Calculations on TaWIr₃Co₃ in Amm2 (at 20 GPa) with PBEsol+DMFT yield a max. long-lived d moment (PM state) of 0.245 Bohr magnetons, a maximum equal-time d-shell moment of 1.460 Bohr magnetons and an effective mass enhancement of 1.385.
Calculations on TiFeGe in P6₃/mmc with PBEsol+DMFT yield a max. long-lived d moment (PM state) of 0.444 Bohr magnetons, a maximum equal-time d-shell moment of 1.781 Bohr magnetons and an effective mass enhancement of 1.475.